Relaxed structures from a DFT study of interstitial H in amorphous Sn-Zn oxide (Sn:Zn = 1:2)

They can include metastable forms and reference structures, such as a clean host or a free molecule. Learned potentials proposed many of the starting structures, and made any amorphous part.

A periodic cell (HO88Sn22Zn44, charge +1), relaxed in r2SCAN:
155
Lattice="12.6214 0 0 0 12.6214 0 0 0 12.6214" pbc="T T T"
Sn 7.515 2.348 0.181
Zn 8.192 5.671 0.173
Zn 11.93 2.092 0.3
O 3.741 3.356 0.383
Zn 1.795 3.543 0.636
O 1.2 5.381 0.566
O 11.694 6.916 0.588
Sn 4.875 8.817 0.625
Zn 10.829 8.661 0.731
Zn 5.169 0.517 0.771
Zn 10.047 0.088 0.858
O 3.276 9.955 0.924
O 11.101 3.692 0.972
O 9.235 10.995 0.967
O 8.185 4.041 1.088
O 4.484 6.912 1.194
O 7.536 7.143 1.172
Zn 1.473 9.077 1.222
Zn 0.275 11.63 1.403
O 8.897 1.562 1.519
Zn 2.65 6.299 1.546
Zn 12.055 5.291 1.603
O 11.736 0.577 1.694
O 6.011 2.104 1.756
O 12.308 9.741 1.767
H 3.868 11.373 1.852
Sn 4.611 3.535 2.187
O 0.992 2.769 2.271
Sn 9.653 3.357 2.337
O 4.487 12.003 2.298
O 5.771 8.93 2.432
O 10.029 8.453 2.504
O 1.868 7.733 2.563
O 3.094 4.803 2.665
O 5.956 4.881 2.734
Zn 8.815 7.033 2.75
Sn 5.726 6.897 2.818
Zn 9.036 10.961 2.829
O 1.395 12.461 2.816
O 9.936 5.355 3.141
Zn 7.2 1.431 3.232
Zn 3.191 0.55 3.328
Sn 12.573 1.295 3.402
O 7.598 12.076 3.404
O 0.161 5.242 3.489
Zn 5.234 10.453 3.451
O 3.722 2.401 3.611
Sn 11.555 9.16 3.626
O 10.909 2.46 3.738
Sn 1.748 3.877 3.804
O 8.265 3.05 3.861
O 7.341 6.774 4.032
O 10.487 10.759 4.02
O 3.338 10.103 4.14
O 4.308 7.07 4.26
Sn 2.575 8.298 4.326
Zn 7.121 4.563 4.387
Zn 1.449 11.206 4.375
O 0.716 9.418 4.514
Sn 11.251 5.724 4.608
O 1.047 2.289 4.801
O 11.054 7.675 5.027
O 12.494 0.031 5.12
O 6.242 1.225 5.061
Zn 9.571 2.214 5.131
O 5.813 10.777 5.228
O 2.811 12.521 5.178
Sn 7.233 12.146 5.377
Zn 4.657 2.303 5.469
O 5.471 4.162 5.492
O 2.247 4.769 5.478
Zn 3.947 5.645 5.557
Zn 10.802 11.741 5.649
O 9.185 0.329 5.697
Zn 3.974 11.089 5.839
Zn 7.433 7.319 5.891
O 2.689 7.884 6.239
Sn 1.455 0.955 6.332
O 7.798 5.33 6.279
O 8.737 8.744 6.341
O 11.034 4.993 6.364
O 3.126 2.189 6.763
O 11.212 10.299 6.896
O 9.512 2.777 6.973
Zn 1.703 3.743 7.031
Sn 10.591 8.391 7.105
O 6.295 8.14 7.283
Zn 4.364 8.39 7.347
O 7.585 11.519 7.269
Sn 6.162 4.542 7.391
O 0.489 2.286 7.481
O 4.466 5.627 7.499
O 3.902 10.286 7.53
O 1.411 11.967 7.511
Zn 8.899 0.895 7.556
Sn 9.371 4.73 7.557
O 12.329 7.592 7.626
Zn 1.499 8.317 7.724
Sn 7.621 9.554 7.883
Zn 11.349 2.465 8.045
O 5.782 2.767 8.13
O 9.724 6.649 8.203
Zn 12.485 10.913 8.167
O 1.439 5.101 8.344
Zn 4.092 1.924 8.427
Zn 12.227 5.83 8.553
O 10.546 0.809 8.73
O 7.725 4.5 8.775
O 3.197 7.736 8.814
O 4.415 0.085 8.939
O 9.434 9.066 8.917
Sn 2.856 11.336 8.871
Zn 6.32 12.27 8.866
O 10.859 4.173 8.979
O 1.359 9.823 9.034
Sn 3.128 5.763 9.123
O 7.75 1.012 9.158
O 6.639 10.401 9.37
Zn 7.046 2.804 9.67
O 3.423 2.885 10.048
O 11.71 10.92 10.009
O 1.708 0.106 10.064
O 4.801 5.359 10.159
Sn 9.598 7.247 10.184
O 11.692 6.793 10.25
Sn 9.457 0.729 10.372
Zn 9.979 10.246 10.428
Zn 5.96 6.743 10.517
O 7.584 7.589 10.599
Zn 5.411 9.82 10.58
O 3.536 10.387 10.57
Zn 9.93 4.004 10.654
Zn 2.861 8.347 10.655
O 2.132 6.306 10.797
Zn 0.463 9.858 10.837
O 8.77 11.608 10.877
Zn 12.541 12.48 10.908
Sn 2.552 1.529 11.136
O 8.952 2.472 11.222
Zn 4.615 3.859 11.346
O 9.359 5.629 11.337
O 4.739 8.115 11.344
O 6.428 3.308 11.443
O 11.012 0.729 11.732
Sn 0.408 6.63 11.745
O 9.773 8.7 11.701
O 0.965 2.353 11.946
O 1.233 8.491 11.941
Zn 2.803 11.267 12.148
O 0.86 11.3 12.249
O 3.521 0.421 12.431
O 6.795 0.497 12.372
Zn 7.867 8.529 12.363
O 6.419 9.903 12.419
Zn 7.68 11.428 12.502

A periodic cell (HO88Sn22Zn44, charge +1), relaxed in HSE06:
155
Lattice="12.6214 0 0 0 12.6214 0 0 0 12.6214" pbc="T T T"
Sn 7.519 2.352 0.186
Zn 8.203 5.656 0.169
Zn 11.939 2.097 0.311
O 3.757 3.36 0.402
O 1.212 5.385 0.545
Zn 1.813 3.545 0.644
O 11.717 6.907 0.579
Sn 4.885 8.81 0.629
Zn 10.836 8.636 0.734
Zn 10.049 0.109 0.849
Zn 5.168 0.538 0.77
O 3.295 9.946 0.912
O 11.096 3.69 0.989
O 9.231 11.021 0.982
O 8.188 4.035 1.093
O 4.49 6.918 1.202
O 7.545 7.137 1.157
Zn 1.479 9.072 1.222
Zn 0.265 11.63 1.406
O 8.904 1.581 1.51
Zn 12.069 5.281 1.592
Zn 2.656 6.29 1.562
O 11.739 0.581 1.7
O 6.016 2.119 1.759
O 12.315 9.738 1.777
H 3.875 11.375 1.835
Sn 4.607 3.53 2.199
O 0.979 2.781 2.278
Sn 9.652 3.356 2.341
O 4.482 12.003 2.288
O 5.765 8.917 2.432
O 10.059 8.423 2.511
O 1.883 7.735 2.569
O 3.074 4.775 2.667
O 5.928 4.886 2.746
Zn 8.799 7.037 2.74
Sn 5.707 6.896 2.831
Zn 9.04 10.986 2.839
O 1.382 12.469 2.819
O 9.925 5.353 3.146
Zn 7.187 1.444 3.249
Zn 3.181 0.544 3.327
Sn 12.571 1.298 3.4
Zn 5.217 10.446 3.444
O 7.619 12.103 3.433
O 0.142 5.247 3.5
O 3.746 2.384 3.603
Sn 11.557 9.16 3.623
O 10.905 2.445 3.729
Sn 1.716 3.889 3.805
O 8.271 3.057 3.859
O 7.323 6.781 4.026
O 10.487 10.741 4.026
O 3.332 10.095 4.141
O 4.29 7.066 4.255
Sn 2.57 8.303 4.324
Zn 7.117 4.566 4.387
Zn 1.438 11.21 4.374
O 0.715 9.416 4.495
Sn 11.23 5.747 4.593
O 1.064 2.278 4.782
O 11.076 7.685 5.027
O 12.487 0.045 5.116
O 6.256 1.231 5.091
Zn 9.572 2.208 5.129
O 5.805 10.811 5.205
O 2.794 12.517 5.178
Sn 7.232 12.155 5.386
Zn 4.651 2.306 5.465
O 5.474 4.16 5.503
O 2.246 4.755 5.47
Zn 3.94 5.641 5.567
Zn 10.8 11.731 5.649
O 9.179 0.327 5.722
Zn 3.976 11.098 5.832
Zn 7.435 7.32 5.891
O 2.68 7.879 6.223
Sn 1.451 0.955 6.322
O 10.989 5.011 6.329
O 7.786 5.337 6.289
O 8.751 8.727 6.359
O 3.121 2.171 6.769
O 11.215 10.288 6.905
O 9.514 2.797 6.966
Zn 1.713 3.733 7.033
Sn 10.595 8.389 7.114
O 6.298 8.166 7.268
Zn 4.362 8.406 7.34
O 7.568 11.487 7.252
O 0.477 2.285 7.444
Sn 6.165 4.532 7.387
Sn 9.369 4.742 7.549
O 4.484 5.62 7.511
O 3.87 10.288 7.516
O 1.41 11.992 7.524
Zn 8.905 0.936 7.564
O 12.32 7.592 7.635
Zn 1.498 8.321 7.712
Sn 7.63 9.545 7.883
Zn 11.35 2.478 8.042
O 5.772 2.779 8.141
O 9.729 6.649 8.215
Zn 12.486 10.923 8.173
Zn 4.095 1.908 8.433
O 1.462 5.091 8.351
Zn 12.241 5.834 8.575
O 10.539 0.837 8.749
O 7.728 4.487 8.754
O 3.203 7.734 8.803
O 4.416 0.063 8.918
O 9.429 9.059 8.915
Sn 2.852 11.337 8.863
Zn 6.327 12.248 8.853
O 10.854 4.185 8.963
O 1.365 9.83 9.024
Sn 3.134 5.776 9.119
O 7.751 1.002 9.158
O 6.648 10.38 9.366
Zn 7.045 2.799 9.671
O 11.71 10.918 10.014
O 1.71 0.096 10.071
O 3.429 2.843 10.069
O 4.772 5.362 10.176
Sn 9.602 7.242 10.185
O 11.695 6.785 10.266
Sn 9.452 0.736 10.376
Zn 9.975 10.242 10.425
Zn 5.945 6.746 10.522
Zn 9.919 4.005 10.635
O 7.592 7.561 10.593
Zn 2.87 8.346 10.648
Zn 5.414 9.835 10.591
O 3.535 10.389 10.554
O 2.114 6.327 10.768
Zn 0.484 9.871 10.831
O 8.788 11.62 10.888
Zn 12.53 12.474 10.917
Sn 2.54 1.508 11.141
O 8.946 2.47 11.216
Zn 4.617 3.838 11.344
O 9.364 5.63 11.327
O 6.435 3.301 11.45
O 4.744 8.123 11.354
O 11.008 0.746 11.728
Sn 0.419 6.64 11.743
O 9.78 8.688 11.694
O 1.235 8.493 11.939
O 0.981 2.346 11.961
Zn 2.809 11.261 12.141
Zn 7.865 8.512 12.346
O 0.867 11.303 12.254
O 3.528 0.417 12.418
O 6.806 0.507 12.393
O 6.422 9.893 12.426
Zn 7.682 11.43 12.506

A periodic cell (HO88Sn22Zn44, charge +1), relaxed in r2SCAN:
155
Lattice="12.6214 0 0 0 12.6214 0 0 0 12.6214" pbc="T T T"
Sn 7.507 2.333 0.181
Zn 8.1 5.642 0.156
Zn 11.983 2.096 0.301
O 3.763 3.408 0.371
O 11.522 6.655 0.462
Zn 1.841 3.578 0.645
O 1.203 5.436 0.577
Sn 4.89 8.816 0.627
Zn 10.098 0.109 0.786
Zn 10.566 9.264 0.778
Zn 5.205 0.425 0.86
O 3.225 9.825 0.855
O 11.088 3.664 0.96
O 9.344 10.95 1.007
O 8.19 4.03 1.078
O 4.503 6.907 1.192
O 7.535 7.144 1.167
Zn 1.438 9.073 1.217
O 8.945 1.547 1.442
Zn 0.368 11.677 1.394
Zn 2.671 6.351 1.565
O 11.762 0.578 1.681
O 6.033 2.177 1.741
Zn 12.15 5.13 1.66
O 12.282 9.804 1.746
Sn 4.619 3.569 2.18
O 0.962 2.824 2.265
Sn 9.638 3.321 2.331
O 10.138 8.339 2.442
O 5.742 8.954 2.444
O 4.694 12.219 2.453
O 3.08 4.824 2.639
O 1.786 7.725 2.583
Zn 8.832 7.012 2.734
O 5.954 4.916 2.759
Sn 5.726 6.934 2.839
O 1.411 12.504 2.83
Zn 9.073 11.13 2.884
O 9.919 5.313 3.175
Zn 3.279 0.508 3.301
Zn 7.037 1.458 3.28
Zn 5.099 10.58 3.31
Sn 12.577 1.304 3.404
O 7.645 12.189 3.413
O 0.176 5.231 3.524
O 3.686 2.463 3.618
Sn 11.566 9.125 3.611
O 10.888 2.432 3.735
O 8.237 3.022 3.847
Sn 1.806 3.849 3.818
O 7.357 6.804 4.031
O 10.475 10.701 4.045
O 3.286 10.109 4.149
O 4.277 7.075 4.255
Sn 2.546 8.3 4.331
Zn 7.127 4.562 4.386
Zn 1.478 11.215 4.356
O 0.695 9.428 4.515
Sn 11.247 5.701 4.62
O 1.031 2.297 4.81
O 11.037 7.658 5.029
O 12.486 0.031 5.12
O 6.22 1.231 5.132
Zn 9.527 2.162 5.112
O 5.806 10.738 5.135
O 2.826 12.535 5.188
Sn 7.188 12.123 5.365
Zn 4.625 2.307 5.472
O 5.477 4.159 5.5
O 2.263 4.768 5.49
Zn 3.962 5.641 5.547
O 9.168 0.289 5.714
Zn 10.811 11.73 5.652
Zn 4.003 11.083 5.82
Zn 7.428 7.326 5.89
O 2.676 7.902 6.249
Sn 1.458 0.946 6.329
O 7.803 5.332 6.279
O 11.063 5.011 6.403
O 8.729 8.746 6.354
O 3.12 2.196 6.782
O 11.202 10.303 6.92
O 9.513 2.774 6.951
Zn 1.704 3.738 7.04
Sn 10.591 8.393 7.086
O 6.285 8.136 7.296
Zn 4.349 8.406 7.341
O 7.514 11.505 7.266
Sn 6.165 4.544 7.398
Zn 8.887 0.894 7.549
O 0.489 2.28 7.481
O 4.476 5.644 7.484
O 3.939 10.311 7.54
O 1.418 11.957 7.514
Sn 9.371 4.719 7.555
O 12.326 7.604 7.623
Zn 1.495 8.328 7.735
Sn 7.603 9.554 7.884
Zn 11.346 2.459 8.029
O 5.796 2.774 8.149
O 9.733 6.643 8.206
Zn 12.497 10.915 8.17
O 1.438 5.107 8.348
Zn 4.105 1.925 8.431
Zn 12.208 5.815 8.485
O 10.549 0.799 8.707
O 7.739 4.511 8.787
O 3.196 7.746 8.823
O 9.426 9.057 8.921
Sn 2.866 11.346 8.883
Zn 6.32 12.261 8.868
O 4.429 0.09 8.961
O 10.84 4.162 8.99
Sn 3.14 5.768 9.1
O 1.374 9.824 9.051
O 7.764 0.996 9.165
O 6.715 10.404 9.435
Zn 7.068 2.803 9.676
O 1.719 0.141 10.037
O 3.433 2.895 10.041
O 11.726 10.924 10.014
O 4.82 5.345 10.114
O 11.709 6.768 10.222
Sn 9.613 7.258 10.169
Sn 9.486 0.759 10.362
Zn 9.979 10.265 10.371
Zn 5.94 6.751 10.494
O 7.612 7.5 10.618
Zn 5.404 9.863 10.583
O 3.533 10.398 10.594
Zn 9.932 4.041 10.684
Zn 2.876 8.367 10.671
O 2.195 6.297 10.811
Zn 0.484 9.868 10.853
Zn 12.579 12.487 10.887
O 8.863 11.645 10.976
Sn 2.58 1.532 11.138
O 8.951 2.497 11.197
Zn 4.634 3.86 11.326
O 4.773 8.127 11.328
O 6.459 3.345 11.444
O 9.488 5.691 11.466
O 11.062 0.764 11.7
Sn 0.44 6.577 11.684
O 9.772 8.727 11.698
O 1.009 2.395 11.954
O 1.144 8.442 11.954
O 0.912 11.31 12.237
Zn 7.847 8.493 12.337
Zn 2.885 11.289 12.256
O 3.578 0.445 12.417
O 6.803 0.477 12.394
O 6.454 9.9 12.426
Zn 7.703 11.418 12.524
H 10.729 6.332 12.599

A periodic cell (HO88Sn22Zn44, charge +1), relaxed in HSE06:
155
Lattice="12.6214 0 0 0 12.6214 0 0 0 12.6214" pbc="T T T"
Sn 7.508 2.338 0.19
Zn 8.12 5.633 0.156
Zn 11.986 2.095 0.311
O 3.775 3.414 0.392
O 11.528 6.636 0.448
O 1.209 5.442 0.559
Sn 4.895 8.809 0.629
Zn 1.853 3.58 0.652
Zn 10.096 0.125 0.791
Zn 10.554 9.271 0.79
O 3.238 9.813 0.837
Zn 5.195 0.449 0.858
O 11.085 3.657 0.981
O 9.345 10.962 1.015
O 8.197 4.025 1.082
O 4.511 6.913 1.2
O 7.546 7.139 1.157
Zn 1.441 9.071 1.218
O 8.943 1.561 1.444
Zn 0.355 11.68 1.4
Zn 2.676 6.344 1.579
O 11.762 0.584 1.691
O 6.037 2.194 1.747
Zn 12.16 5.122 1.654
O 12.284 9.805 1.759
Sn 4.617 3.57 2.192
O 0.957 2.83 2.273
Sn 9.638 3.319 2.337
O 5.737 8.945 2.439
O 4.692 12.227 2.447
O 10.152 8.336 2.453
O 3.067 4.806 2.639
O 1.805 7.732 2.588
Zn 8.825 7.016 2.727
O 5.932 4.925 2.767
Sn 5.714 6.937 2.847
O 1.398 12.512 2.834
Zn 9.068 11.118 2.891
O 9.918 5.313 3.178
Zn 3.272 0.507 3.3
Zn 7.038 1.458 3.286
Zn 5.099 10.586 3.304
Sn 12.577 1.307 3.406
O 7.664 12.195 3.44
O 0.166 5.227 3.532
O 3.692 2.465 3.615
Sn 11.568 9.13 3.614
O 10.885 2.417 3.727
O 8.244 3.028 3.845
Sn 1.796 3.848 3.819
O 7.344 6.811 4.023
O 3.285 10.108 4.144
O 10.473 10.689 4.05
O 4.268 7.074 4.248
Sn 2.552 8.31 4.325
Zn 7.123 4.565 4.382
Zn 1.474 11.219 4.353
O 0.697 9.425 4.497
Sn 11.239 5.718 4.606
O 1.04 2.29 4.799
O 11.059 7.663 5.026
O 12.478 0.045 5.118
O 6.227 1.231 5.144
Zn 9.528 2.16 5.111
O 5.804 10.767 5.125
O 2.809 12.535 5.188
Sn 7.188 12.133 5.374
Zn 4.622 2.312 5.469
O 5.482 4.159 5.507
O 2.268 4.75 5.483
Zn 3.956 5.644 5.558
O 9.159 0.292 5.738
Zn 10.807 11.723 5.653
Zn 4.005 11.093 5.81
Zn 7.432 7.327 5.888
O 2.673 7.899 6.228
Sn 1.453 0.946 6.322
O 7.794 5.337 6.289
O 11.025 5.03 6.373
O 8.746 8.731 6.369
O 3.116 2.178 6.785
O 9.516 2.794 6.946
O 11.206 10.29 6.925
Zn 1.715 3.727 7.043
Sn 10.597 8.389 7.093
O 6.293 8.158 7.283
Zn 4.353 8.422 7.333
O 7.506 11.476 7.251
Sn 6.169 4.534 7.391
O 0.481 2.276 7.455
Sn 9.37 4.732 7.547
O 4.496 5.638 7.497
O 3.908 10.314 7.524
O 1.417 11.979 7.524
Zn 8.895 0.934 7.559
O 12.32 7.604 7.629
Zn 1.499 8.328 7.72
Sn 7.614 9.546 7.88
Zn 11.348 2.474 8.029
O 5.787 2.784 8.153
O 9.736 6.643 8.22
Zn 12.5 10.918 8.173
Zn 4.106 1.91 8.437
O 1.462 5.099 8.353
Zn 12.222 5.822 8.509
O 10.541 0.828 8.731
O 7.74 4.497 8.765
O 3.208 7.744 8.808
O 4.428 0.068 8.94
O 9.421 9.047 8.921
Sn 2.862 11.346 8.873
Zn 6.326 12.24 8.855
O 10.835 4.175 8.977
O 1.379 9.828 9.041
Sn 3.146 5.782 9.097
O 7.764 0.988 9.168
O 6.714 10.38 9.421
Zn 7.062 2.798 9.675
O 1.718 0.129 10.045
O 11.725 10.921 10.015
O 3.437 2.854 10.062
O 4.788 5.348 10.138
O 11.71 6.769 10.238
Sn 9.619 7.256 10.174
Sn 9.476 0.765 10.37
Zn 9.975 10.263 10.367
Zn 5.927 6.751 10.498
O 7.621 7.466 10.615
Zn 5.406 9.869 10.591
O 3.53 10.397 10.575
Zn 9.916 4.042 10.664
Zn 2.884 8.366 10.66
O 2.17 6.331 10.779
Zn 0.502 9.881 10.846
Zn 12.565 12.48 10.895
O 8.87 11.654 10.976
Sn 2.567 1.511 11.142
O 8.946 2.493 11.198
Zn 4.634 3.837 11.328
O 4.777 8.131 11.338
O 6.463 3.333 11.45
O 9.504 5.692 11.461
O 11.052 0.771 11.702
Sn 0.444 6.595 11.688
O 9.774 8.722 11.692
O 1.022 2.383 11.969
O 1.134 8.448 11.959
O 0.912 11.315 12.244
Zn 2.884 11.279 12.243
Zn 7.843 8.474 12.32
O 3.58 0.438 12.399
O 6.817 0.486 12.419
O 6.454 9.889 12.429
Zn 7.702 11.416 12.52
H 10.744 6.318 12.577

A periodic cell (HO88Sn22Zn44, charge +1), relaxed in r2SCAN:
155
Lattice="12.6214 0 0 0 12.6214 0 0 0 12.6214" pbc="T T T"
Sn 7.495 2.39 0.166
Zn 8.159 5.764 0.243
Zn 11.927 2.061 0.316
O 3.762 3.385 0.373
O 1.239 5.35 0.528
O 11.664 6.75 0.518
Zn 8.224 9.003 0.464
Zn 1.812 3.504 0.628
Sn 4.975 8.725 0.577
Zn 10.963 8.511 0.661
Zn 9.989 12.604 0.748
Zn 5.184 0.476 0.89
O 3.327 9.782 0.865
O 11.109 3.646 1.007
O 8.981 10.884 1.006
O 8.222 4.082 1.063
O 4.535 6.852 1.191
O 7.598 7.269 1.225
Zn 1.515 9.042 1.192
O 8.915 1.532 1.391
Zn 0.284 11.608 1.373
Zn 2.673 6.288 1.513
Zn 12.126 5.197 1.599
O 11.657 0.477 1.697
O 12.311 9.688 1.705
O 6.049 2.19 1.768
Sn 4.613 3.564 2.188
O 0.984 2.743 2.258
Sn 9.627 3.294 2.323
O 10.045 8.382 2.412
O 1.841 7.688 2.55
O 5.739 8.932 2.452
O 4.733 12.272 2.519
O 3.089 4.816 2.666
O 5.96 4.909 2.765
Zn 8.849 6.963 2.813
O 1.374 12.461 2.786
Sn 5.701 6.92 2.879
Zn 9.013 11.032 2.876
O 9.902 5.282 3.211
Zn 4.936 10.529 3.174
Zn 3.213 0.516 3.257
Zn 6.987 1.387 3.313
Sn 12.548 1.264 3.372
O 0.184 5.202 3.482
O 7.637 12.132 3.515
O 3.682 2.442 3.618
Sn 11.531 9.124 3.567
O 10.87 2.39 3.719
O 8.213 2.968 3.838
Sn 1.786 3.82 3.802
O 7.342 6.791 4.046
O 10.454 10.704 4.02
O 3.258 10.09 4.15
O 4.269 7.071 4.291
Sn 2.508 8.27 4.317
Zn 1.383 11.217 4.344
Zn 7.134 4.534 4.38
O 0.674 9.408 4.461
Sn 11.282 5.689 4.604
O 0.991 2.277 4.795
O 11.033 7.651 4.982
O 12.482 0 5.099
Zn 9.533 2.15 5.104
O 5.77 10.659 5.123
O 2.773 12.544 5.142
O 6.174 1.122 5.181
Zn 4.607 2.265 5.477
O 5.483 4.105 5.492
O 2.26 4.743 5.474
Zn 3.968 5.593 5.54
Sn 7.253 12.097 5.458
Zn 10.81 11.71 5.648
H 5.952 9.854 5.662
O 9.189 0.281 5.781
Zn 3.83 11.09 5.816
Zn 7.445 7.341 5.887
O 2.631 7.918 6.237
Sn 1.433 0.956 6.324
O 7.788 5.348 6.269
O 11.092 4.966 6.365
O 8.741 8.691 6.484
O 3.106 2.179 6.781
O 9.516 2.796 6.92
O 6.186 8.425 6.949
O 11.298 10.289 6.862
Zn 1.69 3.751 7.036
Sn 10.644 8.402 7.093
Zn 4.293 8.402 7.292
O 7.45 11.343 7.273
Sn 6.178 4.504 7.383
O 0.484 2.295 7.476
Sn 9.388 4.75 7.509
O 4.515 5.651 7.471
O 3.93 10.335 7.516
O 1.43 11.974 7.512
Zn 8.921 0.975 7.576
O 12.369 7.581 7.604
Zn 1.496 8.337 7.757
Zn 11.358 2.51 8.049
O 5.777 2.746 8.144
Sn 7.621 9.341 8.124
O 9.83 6.649 8.153
Zn 12.499 10.939 8.188
O 1.446 5.116 8.347
Zn 4.077 1.921 8.444
Zn 12.191 5.833 8.53
O 10.585 0.84 8.716
O 7.764 4.443 8.739
O 3.224 7.746 8.807
Zn 6.334 12.237 8.805
O 9.661 9.14 8.948
Sn 2.88 11.355 8.895
O 4.446 0.09 8.956
O 10.807 4.182 8.98
O 1.392 9.842 9.044
Sn 3.155 5.765 9.099
O 7.786 0.981 9.157
O 6.774 10.476 9.528
O 7.538 7.737 9.572
Zn 7.029 2.765 9.677
O 1.762 0.141 10.048
O 11.77 10.97 10.039
O 3.445 2.905 10.067
O 4.853 5.402 10.114
Sn 9.557 7.352 10.095
Zn 6.025 6.856 10.206
O 11.64 6.729 10.26
Sn 9.523 0.805 10.367
Zn 10.047 10.296 10.504
Zn 9.697 4.162 10.558
Zn 5.438 9.874 10.613
O 3.559 10.379 10.595
Zn 2.914 8.338 10.676
O 2.183 6.311 10.788
Zn 0.528 9.887 10.85
Zn 0.005 12.52 10.929
O 8.935 11.709 11.066
Sn 2.62 1.522 11.167
O 8.947 2.529 11.19
O 8.982 5.783 11.181
Zn 4.632 3.934 11.341
O 4.854 8.086 11.272
O 6.442 3.371 11.424
O 11.064 0.741 11.728
Sn 0.423 6.57 11.694
O 9.717 8.7 11.725
O 1.196 8.447 11.922
O 0.99 2.285 11.969
O 6.686 0.591 12.303
Zn 2.92 11.245 12.276
O 0.953 11.296 12.252
Zn 7.516 11.537 12.376
O 3.561 0.418 12.47
O 6.48 9.884 12.46

A periodic cell (HO88Sn22Zn44, charge +1), relaxed in HSE06:
155
Lattice="12.6214 0 0 0 12.6214 0 0 0 12.6214" pbc="T T T"
Sn 7.497 2.399 0.177
Zn 8.171 5.756 0.233
Zn 11.924 2.061 0.32
O 3.775 3.395 0.397
Zn 8.22 9 0.428
O 1.247 5.353 0.509
O 11.689 6.754 0.52
Zn 1.826 3.504 0.633
Sn 4.981 8.72 0.583
Zn 10.964 8.501 0.673
Zn 9.989 0.005 0.769
O 3.336 9.765 0.844
Zn 5.172 0.502 0.886
O 11.103 3.645 1.019
O 8.991 10.895 1.004
O 8.226 4.081 1.069
O 4.543 6.858 1.202
O 7.617 7.274 1.202
Zn 1.517 9.033 1.191
O 8.913 1.551 1.399
Zn 0.279 11.609 1.38
Zn 2.676 6.279 1.527
Zn 12.138 5.189 1.592
O 11.664 0.486 1.706
O 12.318 9.688 1.72
O 6.052 2.206 1.777
Sn 4.611 3.565 2.203
O 0.977 2.754 2.266
Sn 9.628 3.298 2.329
O 10.062 8.38 2.427
O 5.735 8.921 2.45
O 4.727 12.271 2.508
O 1.859 7.692 2.558
O 3.078 4.799 2.671
O 5.937 4.917 2.779
Zn 8.836 6.974 2.801
O 1.365 12.472 2.791
Sn 5.682 6.92 2.892
Zn 9.005 11.007 2.879
O 9.9 5.29 3.207
Zn 4.948 10.534 3.177
Zn 3.213 0.514 3.26
Zn 6.997 1.384 3.316
Sn 12.551 1.271 3.373
O 0.173 5.2 3.493
O 7.652 12.126 3.538
O 3.689 2.442 3.617
Sn 11.537 9.128 3.571
O 10.87 2.383 3.71
O 8.223 2.975 3.837
Sn 1.773 3.823 3.804
O 7.326 6.802 4.035
O 10.457 10.693 4.019
O 3.266 10.088 4.147
O 4.255 7.069 4.289
Sn 2.512 8.284 4.313
Zn 1.376 11.227 4.345
Zn 7.13 4.532 4.379
O 0.681 9.41 4.445
Sn 11.27 5.706 4.588
O 1.005 2.269 4.783
O 11.059 7.657 4.979
O 12.478 0.013 5.096
Zn 9.541 2.152 5.104
O 5.778 10.674 5.128
O 2.76 12.542 5.144
O 6.184 1.116 5.188
Zn 4.607 2.267 5.476
O 5.488 4.102 5.502
O 2.262 4.726 5.47
Sn 7.262 12.105 5.468
Zn 3.961 5.59 5.55
Zn 10.809 11.701 5.643
H 5.96 9.876 5.667
O 9.186 0.284 5.797
Zn 3.836 11.097 5.807
Zn 7.444 7.341 5.882
O 2.626 7.92 6.219
Sn 1.432 0.957 6.317
O 11.052 4.982 6.332
O 7.779 5.351 6.275
O 8.751 8.674 6.497
O 3.103 2.16 6.785
O 9.52 2.811 6.918
O 6.192 8.431 6.946
O 11.296 10.277 6.867
Zn 1.7 3.739 7.041
Sn 10.645 8.399 7.103
Zn 4.292 8.416 7.283
O 7.455 11.321 7.258
O 0.473 2.291 7.449
Sn 6.181 4.501 7.378
Sn 9.386 4.757 7.502
O 4.53 5.645 7.481
O 3.903 10.337 7.503
O 1.429 11.993 7.517
Zn 8.933 1.001 7.587
O 12.359 7.583 7.616
Zn 1.496 8.337 7.743
Zn 11.359 2.519 8.053
Sn 7.623 9.323 8.119
O 5.765 2.764 8.151
O 9.831 6.646 8.158
Zn 12.501 10.941 8.188
O 1.47 5.105 8.355
Zn 4.08 1.906 8.451
Zn 12.2 5.837 8.551
O 10.574 0.866 8.748
O 7.763 4.436 8.717
O 3.232 7.743 8.797
Zn 6.343 12.218 8.792
O 4.442 0.067 8.934
O 9.656 9.125 8.945
Sn 2.875 11.354 8.884
O 10.803 4.194 8.967
O 1.396 9.848 9.03
Sn 3.16 5.779 9.098
O 7.783 0.98 9.159
O 6.755 10.446 9.5
O 7.542 7.725 9.563
Zn 7.024 2.766 9.677
O 11.769 10.963 10.039
O 1.754 0.126 10.051
O 3.447 2.863 10.09
O 4.829 5.405 10.127
Sn 9.558 7.348 10.088
Zn 6.018 6.858 10.212
O 11.64 6.716 10.279
Sn 9.503 0.807 10.378
Zn 9.696 4.16 10.547
Zn 10.043 10.294 10.494
Zn 5.435 9.879 10.624
O 3.552 10.379 10.579
Zn 2.923 8.337 10.67
O 2.164 6.333 10.763
Zn 0.55 9.901 10.841
Zn 12.605 12.509 10.935
O 8.918 11.707 11.036
Sn 2.599 1.499 11.166
O 8.944 2.528 11.195
O 8.985 5.787 11.166
Zn 4.632 3.912 11.34
O 4.86 8.089 11.286
O 6.447 3.364 11.433
O 11.042 0.74 11.735
Sn 0.429 6.582 11.696
O 9.727 8.691 11.714
O 1.19 8.45 11.92
O 0.998 2.277 11.981
O 6.707 0.601 12.335
Zn 2.918 11.238 12.266
O 0.951 11.302 12.258
O 3.564 0.413 12.447
Zn 7.528 11.542 12.382
O 6.471 9.888 12.466
